## Mg2AsCl [R3m], +1.5% uniaxial strain along [0001]
DFT (PBE) results
avg. transverse strain ε<sub>T</sub>: -0.199 %

## TaN [P-62m], +1.6% uniaxial strain along [0001]
DFT (PBEsol) results
avg. transverse strain ε<sub>T</sub>: -0.353 %

## Mn2Fe5 [R-3m], +1.5% uniaxial strain along [0001]
DFT (PBE) results
remark: doubtful
avg. transverse strain ε<sub>T</sub>: -0.268 %

## InNO<sub>4</sub> [P3<sub>2</sub>21], -2% [11-20] uniaxial strain
DFT (PBE) results
avg. transverse strain ε<sub>T</sub>: 0.502 %

## HfSSe [P3m1], +1.5% [0001] uniaxial strain
PBE+D3(BJ) results
avg. transverse strain ε<sub>T</sub>: -0.071 %

## RbKNb<sub>2</sub>O<sub>6</sub> [P4/mmm], +1.6% [001] uniaxial strain
r2SCAN meta-GGA results
avg. transverse strain ε<sub>T</sub>: -0.264 %

## δ2-MoN, -3% [1-100] uniaxial strain
DFT (PBE) results
avg. transverse strain ε<sub>T</sub>: 0.744 %

## SnPbSeTe [R3m], -3.6% [0001] uniaxial strain
rev-vdW-DF2 results
avg. transverse strain ε<sub>T</sub>: 1.277 %